Calculated properties

DFT (r2SCAN) gives Cs2ReF7 [C2/c] a modulus of the Re atomic spin moment with SO coupling of 0.96 μB and a total spin mag. moment incl. SO coupling of 1.96 μB per formula unit.

r2SCAN+rVV10 predicts that La3CoTe [P63/m] has a modulus of the Co atomic spin moment with SO coupling of 1.41 μB and a total spin mag. moment incl. SO coupling of 2.84 μB per formula unit.